Computed values

Sr<sub>16</sub>Ni<sub>15</sub>PdO<sub>48</sub> (Cm, no. 8) by r²SCAN+U => formation energy -1.86 eV per atom
Ag<sub>8</sub>CdZn<sub>15</sub>Ga<sub>8</sub>S<sub>32</sub> (I-4, no. 82) by r²SCANh => formation energy -0.83 eV per atom
Al2IrO6 (P42/mnm) by r²SCAN+rVV10 => formation energy -2.19 eV per atom
alpha-GeSe (Pnma, no. 62) by vdW-DF-cx => formation energy -0.24 eV per atom; vs expt.: formation enthalpy -50.3 kJ/mol, or -0.26066 eV/atom (298.15 K)
Ti<sub>3</sub>Re<sub>2</sub>In (P4/mmm, no. 123) by r²SCAN => formation energy -0.45 eV per atom
CuGa<sub>5</sub>Te<sub>8</sub> (P-42m, no. 111) by r²SCAN+rVV10 => formation energy -0.36 eV per atom
FeGa<sub>2</sub>F<sub>9</sub> (P-3c1, no. 165) by HSEsol => formation energy -2.77 eV per atom
CaNi4Sn2 (I4/mcm) by r²SCAN+rVV10 => formation energy -0.33 eV per atom